DFT results

crystal & symmetry & functional & optical birefringence & refraction index & experiment \\
\hline
NbS2Br2 & C2/m & r2SCAN, of the electrons alone & 0.472 & 2.336 & - \\
ZnC$_4$O$_4$ & I$\bar{4}$, #82 & r2SCAN, of the electrons alone, at long wavelengths & 0.538 & 1.873 & - \\
BiTeBr & Pnma, #62 & r2SCAN, of the electrons alone, at long wavelengths & 0.695 & 3.035 & - \\
MgP$_4$ & P2$_1$/c, #14 & r2SCAN, of the electrons alone, at long wavelengths & 0.347 & 3.040 & - \\
NaGeSbTe3 & P3m1 & r2SCAN, of the electrons alone, at long wavelengths & 1.807 & 4.540 & - \\
montroydite (HgO) & Pnma & r2SCAN, of the electrons alone & 0.432 & 2.394 & size of the birefringence 0.28 (montroydite, at 671 nm, greatest minus least index, Li light), refractive index 2.5 (montroydite, orthorhombic, at 589 nm, single value) \\
TlAgZnTe$_2$ & I$\bar{4}$m2, #119 & r2SCAN, of the electrons alone & 0.050 & 3.418 & - \\
BaI$_2$ & Fm$\bar{3}$m, #225 & r2SCAN, of the electrons alone & 0.000 & 1.897 & - \\